Simulation summary

Crystal & Symmetry & Theory & Result \\
\hline
C20H12I2N4O4 & Cc & rVV10 & calculated smallest valence-to-conduction band gap at the same k-point 1.074 eV \\
Ga$_{2}$ZnSeTe$_{3}$ & C2, #5 & PET-OMAD-S (machine-learned potential) & bulk modulus 34 GPa \\